Compound; Space group; System; Theory; Remark; Result
Ba2Al2O5; P4/mmm, No. 123; in the unit cell of Ba2Sc2O5; DFT-LDA; -; electron effective mass 0.32 electron masses
Ag8In3; C2/m; +1.2% shear strain between [100] and [010]; r2SCAN meta-GGA; -; "density of states within about 0.4 eV of the Fermi level 0.267 states/eV per atom; energy relative to the unstrained cell 0.464 meV/atom; shear stress 0.629 GPa"
TaV3Pt4; Pmm2, No. 25; -; r2SCAN meta-GGA; -; volume 15.1 Å³ per atom
Pb4S3Se; Pmm2, No. 25; -; rev-vdW-DF2; -; formation energy -0.59 eV per atom
InAl3N2Sb2; Cmm2, No. 35; -; DFT-LDA; doubtful: it includes the strain energy of another functional's geometry; formation energy -0.41 eV per atom
Hf2Ta3As4; Cm; -; r2SCAN meta-GGA; -; density of states within about 0.2 eV of the Fermi level 0.409 states/eV per atom
B2SbAs; Cm, No. 8; -; r2SCAN meta-GGA; -; volume 15.9 Å³ per atom
Ta2W3Ni; C2; at 8 GPa; DFT (PBEsol); -; volume 15.3 Å³ per atom
Cr2Fe5Pd3; P2/m, No. 10; -; r2SCAN meta-GGA; doubtful; "shortest distance from Cr to its first shell of neighbours 2.562 Å; longest distance from Cr to its first shell of neighbours 2.716 Å"
Sr3Au6Zn3AlGa2; F222, No. 22; (010)-plane biaxial strain: -1.5%, cell clamped out of plane; r2SCAN meta-GGA; -; density of states within about 0.4 eV of the Fermi level 0.430 states/eV per atom
tricalcium dinitride; P63/mmc, No. 194; -; DSH; -; "onset of strong absorption (10 per μm) 3.218 eV; reflectance at 589 nm 16.29 %; refractive index at 589 nm 2.353; extinction coefficient at 589 nm 0.000; refractive index at 193 nm 1.234; extinction coefficient at 193 nm 0.792"
MnCu2Ga; F-43m, No. 216; -; r2SCAN meta-GGA; -; volume 12.9 Å³ per atom
Ti4C3; R-3m, No. 166; -; r2SCAN meta-GGA; -; "elastic constant C33 351.9 GPa; elastic constant C44 35.78 GPa; Poisson's ratio (Hill average) 0.298; longitudinal speed of sound in a polycrystal 7.985 km/s; transverse speed of sound in a polycrystal 4.284 km/s; elastic Debye temperature 630.5 K"
K2SiAsP; Ima2, No. 46; uniaxially strained by -2.4% along [001]; r2SCAN50; -; computed smallest direct gap 4.556 eV
PtVGeSi; P4mm, No. 99; -; DFT (PBEsol); -; computed band gap 0.00 eV
Au3AlSbBi; P21/m, No. 11; -; DFT (PBEsol); -; volume 21.5 Å³ per atom
In2Ga2Al3Sb7; R3m, No. 160; -; PET-OMat-S (machine-learned potential); -; "shear modulus (Hill average) 23.08 GPa; Young's modulus (Hill average) 58.66 GPa; elastic constant C11 76.51 GPa; elastic constant C12 27.06 GPa; elastic constant C13 22.64 GPa; elastic constant C33 86.25 GPa"
Sr2TeCl2; P-3m1, No. 164; in the unit cell of Ca2TeCl2; rev-vdW-DF2; -; "elastic constant C33 76.79 GPa; elastic constant C44 38.90 GPa; Poisson's ratio (Hill average) 0.355"
CaMgGe2P4; I-4, No. 82; in the unit cell of CaMgSi2P4; HSE06 hybrid DFT; -; "computed smallest direct gap 1.530 eV; hole mass (harmonic mean over directions) 0.451 m_e"
WMo2S2Se2Te2; P3m1, No. 156; P3m1 ordered phase, 0% dissimilar pairs; rVV10; -; volume 22.5 Å³ per atom
hafnium(IV) sulfide; R-3m, No. 166; -; HSE06 hybrid DFT; -; computed smallest direct gap 2.756 eV
La2AsTe; Cmme; -; r2SCAN meta-GGA; -; computed band gap 0.00 eV
MgSnS2; P4/nmm, No. 129; in the unit cell of MgSnSe2; N12-SX; -; computed band gap 1.60 eV
Fe2Co3Sn; P-3m1, No. 164; -; MACE-MPA-0 (machine-learned potential); -; lowest optical phonon at the zone centre (negative if imaginary) 78.91 cm⁻¹